First-principles data

Au1 In1 Th1 in P6̄2m, no. 189 by DFT (r2SCAN) => density 12.23 g/cm³, energy above competing phases 48 meV/atom, cohesive energy 4.60 eV/atom, states at Fermi level 0.42 per eV per atom
Al2 Ba3 Si2 in Immm, no. 71 by DFT (r2SCAN) => density 3.91 g/cm³, energy above competing phases -21 meV/atom, cohesive energy 3.69 eV/atom, states at Fermi level 0.39 per eV per atom
Sr3NiGe5 in P-62m by DFT-PBEsol => density 5.42 g/cm³, states at Fermi level 0.43 per eV per atom
H5 Na2 Pd1 in P4/mmm, no. 123 by DFT-PBEsol => density 2.83 g/cm³, states at Fermi level 0.07 per eV per atom